r2SCAN run on baddeleyite-type HfO₂, complex formed by a carbon-for-oxygen substitution and a calcium-for-hafnium substitution (C_O–Ca_Hf), in its lowest form at each charge (remark: the supercell may bias an open shell's anisotropy; not checked against measurements) finished: biaxial strain coefficient of the formation energy ((001) plane, tensile strain positive) in charge state -1, Fermi energy at the valence-band maximum = -292 meV/%, strain derivative of the defect formation energy under uniaxial tension along [100], charge state -1, Fermi level at the VBM = -156 meV/%
HSE06 run on monoclinic ZrO₂ [P2₁/c], complex formed by a nitrogen-for-oxygen substitution and a niobium-for-zirconium substitution (N_O–Nb_Zr), in its lowest form at each charge (remark: the pair may not be bound; the supercell may bias an open shell's anisotropy; not checked against measurements) finished: biaxial strain coefficient of the formation energy ((001) plane, tensile strain positive) in charge state -2, Fermi energy at the valence-band maximum = -132 meV/%, strain derivative of the defect formation energy under uniaxial tension along [100], charge state -2, Fermi level at the VBM = -99 meV/%
HSE06 run on β-Si₃N₄ [P6₃/m], complex formed by a carbon-for-silicon substitution and a magnesium-for-silicon substitution (C_Si–Mg_Si), in its lowest form at each charge (remark: the supercell may bias an open shell's anisotropy; not checked against measurements) finished: biaxial strain coefficient of the formation energy ((001) plane, tensile strain positive) in charge state -1, Fermi energy at the valence-band maximum = -233 meV/%, strain sensitivity of the defect formation energy under [100] uniaxial tensile stress, signed minimum over orientations (q = -1, Fermi level at VBM) = -177 meV/%, maximum strain derivative of the defect formation energy over orientations, uniaxial tension along [100], charge state -1, Fermi level at the VBM = 59 meV/%
DD-r2SCAN run on MgO [Fm-3m], N on O's site next to Sc on Mg's site, in its lowest form at each charge (remark: the supercell may bias an open shell's anisotropy; not checked against measurements) finished: (dE_f/dε_∥)_min over orientations, (001) biaxial strain, tension positive, q = +1, EF = E_VBM = -127 meV/%, max. slope of formation energy vs. (001) biaxial tensile strain across orientational variants of the defect, q = +1, EF = VBM = -112 meV/%, strain sensitivity of the defect formation energy under [110] uniaxial tensile stress, signed minimum over orientations (q = +1, Fermi level at VBM) = -88 meV/%, maximum strain derivative of the defect formation energy over orientations, uniaxial tension along [110], charge state +1, Fermi level at the VBM = -17 meV/%
r2SCAN run on rutile GeO2 [P42/mnm], Au on Ge's site, in its lowest form at each charge (remark: the supercell may bias an open shell's anisotropy; not checked against measurements) finished: rate of change of formation energy with (001) in-plane biaxial tensile strain at charge 0 = -204 meV/%, dE_f/dε (uniaxial stress ∥ [100], tensile ε > 0, q = 0) = -54 meV/%
DD-r2SCAN run on sinoite (Si₂N₂O), complex formed by a carbon-for-nitrogen substitution and a phosphorus-for-silicon substitution (C_N–P_Si), in its lowest form at each charge (remark: the supercell may bias an open shell's anisotropy; not checked against measurements) finished: biaxial strain coefficient of the formation energy ((001) plane, tensile strain positive) in charge state +1, Fermi energy at the valence-band maximum = 67 meV/%, strain derivative of the defect formation energy under uniaxial tension along [100], charge state +1, Fermi level at the VBM = 57 meV/%
HSE06 run on low quartz (SiO₂), complex formed by a boron-for-silicon substitution and a magnesium-for-silicon substitution (B_Si–Mg_Si), in its lowest form at each charge (remark: the supercell may bias an open shell's anisotropy; not checked against measurements) finished: rate of change of formation energy with (001) in-plane biaxial tensile strain at charge 0 = -1 meV/%, dE_f/dε for uniaxial stress ∥ [100] (ε > 0 in tension, q = 0, min. over orientations) = -45 meV/%, rate of change of the formation energy with uniaxial-stress tensile strain along [100], q = 0, highest value over orientations = 61 meV/%
DD-r2SCAN run on corundum (Al₂O₃), complex formed by a calcium-for-aluminum substitution and a calcium-for-aluminum substitution (Ca_Al–Ca_Al), in its lowest form at each charge (remark: the supercell may bias an open shell's anisotropy; not checked against measurements) finished: biaxial strain coefficient of the formation energy ((001) plane, tensile strain positive) in charge state -1, Fermi energy at the valence-band maximum = -885 meV/%, strain sensitivity of the defect formation energy under [100] uniaxial tensile stress, signed minimum over orientations (q = -1, Fermi level at VBM) = -366 meV/%, maximum strain derivative of the defect formation energy over orientations, uniaxial tension along [100], charge state -1, Fermi level at the VBM = -274 meV/%